With PBEsol on HSE06 geometries, we obtain for platinum replacing silicon in 4H-SiC (4H polytype, charge -1, spin 3/2, on the hexagonal site of Si, about C3v symmetry, nucleus: Si with 4 C at 1.87 to 1.89 Å, 6.19 Å from the atom with the most spin, mean of 3 alike) (remark: the isotropic part lacks core polarization) a ²⁹Si isotropic hyperfine coupling constant of -2.65 MHz and a ²⁹Si anisotropic HFCC A_aniso (A∥ = A_iso + 2A_aniso) of -0.20 MHz.
Calculations on the bismuth–vacancy pair (E center) in diamond cubic Si (No. 227) (charge +1, spin 1, about Cs symmetry, nucleus: Si with 4 Si at 2.36 to 2.37 Å, 3.83 Å from the atom with the most spin, mean of 2 alike) with PBEsol on HSE06 geometries (remark: the ground state is unsure; not a gapped ground state in this method; the isotropic part lacks core polarization) yield a ²⁹Si isotropic hyperfine coupling constant of -8.14 MHz and a ²⁹Si anisotropic HFCC A_aniso (A∥ = A_iso + 2A_aniso) of -1.60 MHz.